The band of the Si-O stretch of OH bonded to Si (mixed with the motion of the slab's own bonds; 4 modes per cell) at the reacting site before the step Mg-O-H* + HfCl4 → Mg-O-HfCl3* + HCl (earlier: MgCp2 binds at O-H and loses Cp as CpH, then H2O replaces the grafted group's Cp with OH, releasing CpH) on α-cristobalite SiO2(101) with a single-silanol density of 4.9 nm⁻² (1.6 nm² cell) was studied in GGA-PBEsol (remark: not checked against measurements; other bonds also changed, which the equation doesn't show), where its per-cell infrared absorption intensity for light polarized normal to the surface equals 220 km/mol. Within r2SCAN ΔSCF on r2SCAN+rVV10 geometries, an F atom (bonded to W; F-W 1.84 Å; one of 2 alike) of intact adsorbed WF6 on pristine GaN (10-10) facet (coverage 1.01 per nm²) (remark: not checked against measurements; partly dissociated, with a bond stretched by over 18%; less sure, as electrons probably drifted into a level that the hole pulls down) is found to have an E_B(F 1s) − E_B(F 1s, F bonded to W in WF6 gas) of -3.15 eV and a core-hole screening part of the F 1s CLS relative to F bonded to W in an isolated WF6 molecule of -1.90 eV. Within GGA-PBEsol, Nb_2 on bare β-Mo2N-type tetragonal W2N(001) (remark: the surface is metastable, as it has a lower form; the same calculation in r2SCAN+rVV10 missed its lab check; reactions weren't searched for, so a lower one may exist) is found to have an energy of the configuration with broken surface bonds relative to the lowest-energy intact one of -1.25 eV. Within r2SCAN+rVV10, layered hexagonal (held flat) AlN with Mg on 12.5% of the cation sites and Hf on 12.5% of the cation sites, with the dopants confined to every second basal plane (stress-free, Al36Mg6Hf6N48 cell) is found to have a mean net Bader charge of Al of 2.51 e, a mean net Bader charge of Mg of 1.71 e, a mean net Bader charge of Hf of 2.36 e and a mean net Bader charge of N of -2.39 e. Within HSE, C on the Si site complexed with C on the Si site in zinc-blende SiC (3C polytype, charge +1, spin 1/2, about Cs symmetry, nucleus: Si with 4 C at 1.87 to 1.90 Å, 1.9 Å from the atom with the most spin, mean of 2 alike) (remark: the isotropic part lacks core polarization) is found to have a ²⁹Si principal hyperfine coupling constant (smallest in magnitude) of 30.9 MHz, a middle principal silicon-29 HFC value by magnitude of 31.0 MHz and a ²⁹Si principal hyperfine coupling constant of largest magnitude of 33.7 MHz. Within HSE06 on r2SCAN geometries, an O atom (bonded to 2 In and 2 Zn; 3.23 Å from the defect) at interstitial H (charge +1; as a hydroxyl; nearest metals In at 2.4 Å, In at 2.4 Å, Ga at 2.4 Å, Zn at 2.6 Å and Zn at 3.2 Å) in amorphous InGaZnO_x (In/Ga/Zn molar ratio 3/1/2) (remark: such values missed their lab check; a learned potential made the glass) is found to have a C_Q (e²qQ/h) of ¹⁷O of -2.23 MHz. Hf on Al's site next to Hf on Al's site in wurtzite AlN (P63mc) (charge -1, spin 1/2, about Cs symmetry, nucleus: Al with 4 N at 1.86 to 1.90 Å, 3.3 Å from the atom with the most spin, mean of 2 alike) was studied in DD-PBE0 on HSE06 geometries, where its ²⁷Al C_Q equals 2.26 MHz and its net spin within the atom's Voronoi cell equals 0.007 electrons. A substitutional Bi impurity at the Si site in sinoite (Si2N2O) (charge -2, spin 1/2, about C1 symmetry) was studied in HSE (remark: this charge is never the stable one), where its total bismuth spin population equals 0.55 electrons, its total nitrogen spin population equals 0.31 electrons, its total oxygen spin population equals 0.10 electrons and its total silicon spin population equals 0.05 electrons. Within DD-PBE0 on HSE06 geometries, a substitutional Si impurity at the Al site complexed with a substitutional Cl impurity at the O site in sapphire (Al2O3) (charge -1, spin 1/2, about C1 symmetry, nucleus: O with 1 Si at 1.87 Å and 3 Al at 1.88 to 1.95 Å, 1.87 Å from the atom with the most spin) is found to have a ¹⁷O A_iso of -25.3 MHz, an anisotropic ¹⁷O hyperfine coupling constant b (A∥ = a + 2b) of -6.46 MHz, an e²qQ/h for ¹⁷O of -1.86 MHz and a net spin within the atom's Voronoi cell of 0.045 electrons. A Si atom (in a molecule with no bond to the surface; bonded to 2 H and 2 N) of intact adsorbed SiH2(NEt2)2 on (0001) face of beta-Si3N4 bearing 6.0 NH2 and 6.0 NH species per square nanometre (coverage 0.67 per nm²) was studied in r2SCAN ΔSCF on r2SCAN+rVV10 geometries (remark: not checked against measurements), where its Si 2p3/2 CLS relative to gas-phase SiH2(NEt2)2 reference (Si bonded to 2 H and 2 N) equals -0.69 eV, its initial-state part of the Si 2p3/2 shift (relative to Si bonded to 2 H and 2 N in gaseous SiH2(NEt2)2) equals 0.07 eV and its final-state (screening) part of the Si 2p3/2 shift (relative to Si bonded to 2 H and 2 N in gaseous SiH2(NEt2)2) equals -0.76 eV. Within G0W0@ωB97X-D3(BJ)//ωB97X-D3(BJ), gaseous C2F5CH2OH (name: 2,2,3,3,3-pentafluoro-1-propanol) is found to have a vertical ionization energy from occupied level 1 (counted from the HOMO, degenerate levels as one) of 11.9 eV, a vertical ionization energy from occupied level 2 (counted from the HOMO, degenerate levels as one) of 13.5 eV, a vertical ionization energy from occupied level 3 (counted from the HOMO, degenerate levels as one) of 14.1 eV, a vertical ionization energy from occupied level 4 (counted from the HOMO, degenerate levels as one) of 15.7 eV, a vertical ionization energy from occupied level 5 (counted from the HOMO, degenerate levels as one) of 16.0 eV and a vertical ionization energy from occupied level 6 (counted from the HOMO, degenerate levels as one) of 16.6 eV. A surface Si atom (bonded to 2 Si and Ge, and to F of the adsorbate; 0.5 Å below the adsorbate-free surface's top heavy atom) beside reacted SF6 (split into F3S (on Ge), F (on Ge) and 2 × F (on Si)) on Si0.5Ge0.5(100)-p(2×2) (clean, asymmetric-dimer model) (coverage 0.82 per nm²) was studied in r2SCAN on r2SCAN+rVV10 geometries (remark: one random arrangement of the alloy; other products may be lower), where its ground-state Bader charge of Si equals 0.92 e and its Q_Bader of Si (final state, incl. core-hole charge) equals -0.03 e. Within r²SCAN, an O atom (bonded to 3 In; 3.11 Å from the defect) at an O vacancy holding one H (charge +1; as H on metal; the missing O was bonded to 2 In and 1 Ga; nearest metals Ga at 1.9 Å, In at 2.1 Å, In at 2.2 Å, In at 3.4 Å and In at 3.6 Å) in indium gallium oxide (amorphous, 2 In per 1 Ga) (remark: such values missed their lab check; a learned potential made the glass) is found to have a C_Q (e²qQ/h) of ¹⁷O of 3.33 MHz and an electric field gradient asymmetry parameter of 0.30. Within RPBE//rev-vdW-DF2, the reaction H2O* → OH* + H* on Ru(0001) precovered with 2.0 CH2CHCHCH2 per nm² (1.02 nm² cell) (remark: any barrier to entering the layer is left out) is found to have an apparent activation barrier, referenced to the gas-phase reactant of 0.74 eV. Within transition-state theory with Eckart tunneling on PW6B95-D3(BJ)//ωB97X-D3(BJ), the gas-phase abstraction Sc(Me-amd)3 + OH → Sc(CH3NC(CH2)NCH3)(Me-amd)2 + H2O (Me-amd: N,N'-dimethylacetamidinate) (remark: not checked against measurements; overstated, as the saddle lies below the reactants) is found to have a log10 of the high-pressure-limit rate constant (cm³ molecule⁻¹ s⁻¹) at 100 °C of -11.7, a log10 of the high-pressure-limit rate constant (cm³ molecule⁻¹ s⁻¹) at 200 °C of -12.2, a log10 of the high-pressure-limit rate constant (cm³ molecule⁻¹ s⁻¹) at 300 °C of -12.4 and a log10 of the high-pressure-limit rate constant (cm³ molecule⁻¹ s⁻¹) at 400 °C of -12.6. Within HSE, a substitutional Zn impurity at the Hf site in hafnium zirconium oxide HfZrO4 (Pc) (polar orthorhombic phase, Hf and Zr in alternate (001) planes, charge -1, spin 1/2, about C1 symmetry, nucleus: O with 2 Hf at 2.02 to 2.22 Å and 1 Zr at 2.17 Å, 2.59 Å from the atom with the most spin) (remark: this charge is never the stable one) is found to have a ¹⁷O principal hyperfine coupling constant (smallest in magnitude) of -1.28 MHz, a principal component of A(¹⁷O) with the second-largest magnitude of -1.53 MHz, a largest-magnitude principal value of the ¹⁷O hyperfine tensor of -39.5 MHz and a core correction A_1c to the ¹⁷O Fermi-contact hyperfine coupling of 10.7 MHz. Within r²SCAN, interstitial O near the HfO2/Si(001) interface (0.9 Å into the amorphous HfO2 from interface 2, the lower (001) face of Si against HfO2, bonded to 1 Hf + 1 Si at charge 0, bonded to 1 Hf + 1 Si at charge -2, Fermi level at the VBM of Si, against O2 molecules) (remark: one site in one model; its rebonding leaves an atom further out short of a bond; not checked against measurements) is found to have a formation energy of the -1 charge state of -0.93 eV. Within r²SCAN, the O vacancy complexed with a substitutional W impurity at the Hf site in baddeleyite-type HfO2 (on the O site with 4 Hf neighbours at a mean 2.20 Å, net spin 2 μB at charge 0 and 3 μB at charge -1, in a metastable form at charge -1) (remark: such values missed their lab check) is found to have a lattice relaxation energy in charge state 0, starting from the relaxed structure of charge state -1 of 0.77 eV, a Huang–Rhys S of the final charge state 0 after a vertical transition at the geometry of charge state -1 of 23, an effective phonon energy ħΩ in charge state 0, along the 0/-1 configuration coordinate of 25 meV and an effective phonon energy ħΩ in charge state -1, along the 0/-1 configuration coordinate of 24 meV. Within LDA, tetragonal (P42/nmc) Hf0.5Zr0.5O2 with Tm on 12.5% of the cation sites and compensating vacancies on 3.12% of the O sites (stress-free, one quasi-random Hf14Zr14Tm4O62 cell) (remark: not checked against measurements) is found to have a shortest edge length of the pseudo-cubic unit cell of 5.053 Å, an intermediate pseudo-cubic cell parameter of 5.053 Å and a longest pseudocubic axis of 5.072 Å. An O atom (bonded to 1 C at 1.42 Å and 1 Si at 1.61 Å with an angle of 121°; bonded to the added C; 3.9 Å into the amorphous SiO2 from the interface) at an O dangling bond (backed by one Si) with added CH3 (charge 0; 4.8 Å into the amorphous SiO2 from the interface) in a stack of SiO2/Si(001) stack was studied in PBEsol ΔSCF on HSE06 geometries (remark: atoms' shifts narrowly missed their lab check; one small model of the interface), where its change in the same atom's O 1s binding energy on introducing the defect equals -0.08 eV, its initial-state component of the O 1s CLS vs. the same atom in the defect-free cell equals 0.20 eV and its contribution of final-state screening to the oxygen 1s XPS shift compared with the same atom without the defect equals -0.28 eV. gaseous Nb(CH3O)4I was studied in ωB97X-D3(BJ), where its μ_tot equals 2.80 D. Within binary-encounter-Bethe (BEB) theory on G0W0 levels//ωB97X-D3(BJ), gaseous IrCp(CO)2 (name: dicarbonyl(cyclopentadienyl)iridium) (remark: not checked against measurements) is found to have a peak total electron-impact ionisation cross-section of 24.4 Å² and an electron energy at which the ionization cross section peaks of 77 eV. Within ωB97M-V with measured sublimation enthalpies and rev-vdW-DF2's formation energy of the solid, the balanced reaction 5 Mo(CO)6 + 3 SiH3N(CH3)2 → Mo5Si3 + 3 CH3NCH2 + 30 CO + 6 H2 (solid Mo5Si3, all other species gaseous) (remark: this method missed its lab check) is found to have a Δ_rH(298 K) of 11.53 eV. Within LAK on r2SCAN geometries, an O atom (bonded to 2 In, 1 Ga and 1 Zn at 1.82 to 2.25 Å) in amorphous InGaZnO_x (In/Ga/Zn molar ratio 5/1/6) (defect-free, quenched sample 6) (remark: such values missed their lab check; a learned potential made the glass) is found to have a C_Q (e²qQ/h) of ¹⁷O of 3.32 MHz. an O vacancy near the interface of SiO2 on Si0.25Ge0.75(001) at its own lattice constant (1.4 Å into the amorphous SiO2 from interface 1, total charge 0, reaction: Si-Si + H2 → Si-H + H-Si) was studied in RPBE (remark: one path at one site in one model; the reactants have a lower arrangement; not checked against measurements), where its formation energy of the initial state from the neutral site and gas-phase H2 equals 0.26 eV. Cleavage through a sheet of interstitial O in the (001) plane of molybdenum silicide MoSi2 (I4/mmm) (C11b structure, 2.44 O per nm² or 1 per 4 primitive cells of the plane, neutral cell, cut between atomic planes 1.33 Å apart, with Si outermost on both sides) was studied in r2SCAN+rVV10 on r2SCAN geometries (remark: not checked against measurements), where its change in relaxed ideal work of fracture per O atom (energy at the new surface minus that in the bulk, negative if embrittling) equals -4.05 eV, its relaxed (W_sep − W_sep,pure)/W_sep,pure equals -28.9 % and its relaxed work of separation W_sep (both surfaces combined) equals 3.89 J/m². Within binary-encounter-Bethe (BEB) theory on Hartree-Fock orbitals with an ωB97M-V threshold, gaseous Si(NMe2)2(NEtMe) (name: bis(dimethylamido)(ethylmethylamido)silicon) (remark: this method missed its lab check) is found to have a peak total electron-impact ionisation cross-section of 28.8 Å². Within r²SCAN, a substitutional Ir impurity at the Sn site in rutile SnO2 (P4_2/mnm) (in its lowest form at each charge) (remark: not checked against measurements) is found to have a relaxation volume in charge state +2 with the Fermi level at the valence band maximum of -4.8 Å3 and a charge-state +2 relaxation volume, Fermi level pinned to the conduction band edge of 12.4 Å3. the reaction Si2Cl6* → 2 SiCl3* on Si-terminated PtSi(011) (axes b < a < c) precovered with 3.8 PF3 per nm² (1.58 nm² cell) was studied in rev-vdW-DF2 (remark: this method missed its lab check on clean surfaces' barriers; the layer has a lower arrangement that the search missed; the surface itself rearranges; only an estimate, as no saddle converged), where its forward activation barrier from the adsorbed reactant equals 1.06 eV and its apparent activation barrier, referenced to the gas-phase reactant equals 0.60 eV. TaBr* dissociation to Ta* + Br* on Al-terminated Al3Ta(110) at a preadsorbed I density of 2.9 nm⁻² (1.4 nm² cell) was studied in optB88-vdW//rev-vdW-DF2 (remark: this method puts whole depositions too far uphill; an adsorbed state may be short-lived), where its reaction energy relative to isolated adsorbed species, without coadsorbate interactions equals 0.10 eV. A H interstitial defect complexed with a substitutional Ca impurity at the La site in rhombohedral LaAlO3 (R-3c) (in its lowest form at each charge) was studied in HSE (remark: rough, as the host's stress is far from linear; the pair may not be bound; not checked against measurements), where its relaxation volume in charge state -2 with the Fermi level at the valence band maximum equals 5.1 Å3, its charge-state -2 relaxation volume, Fermi level pinned to the conduction band edge equals 8.0 Å3, its dΔE_f/dε for (001) in-plane biaxial strain (positive in tension), q = -2, ε_F = 0 at the VBM equals -8 meV/%, its strain sensitivity of the defect formation energy under [100] uniaxial tensile stress, signed minimum over orientations (q = -2, Fermi level at VBM) equals -139 meV/% and its maximum strain derivative of the defect formation energy over orientations, uniaxial tension along [100], charge state -2, Fermi level at the VBM equals 69 meV/%. An O atom (bonded to 1 Si at 1.59 Å and 1 Hf at 2.03 Å with an angle of 100°; 4.5 Å from the defect's centre; 0.8 Å into the amorphous SiO2 from the interface) at an O vacancy (charge 0; 0.4 Å into the orthorhombic Hf0.5Zr0.5O2 from the interface) in a stack of orthorhombic Hf0.5Zr0.5O2(100) film on an amorphous SiO2 substrate was studied in r2SCAN ΔSCF on HSE06 geometries (remark: atoms' shifts narrowly missed their lab check; one small model of the interface; the alloy is an ordered stand-in; includes this model's interface dipole), where its ΔBE O 1s vs. the mean reference line in pristine orthorhombic Hf0.5Zr0.5O2 equals -0.29 eV.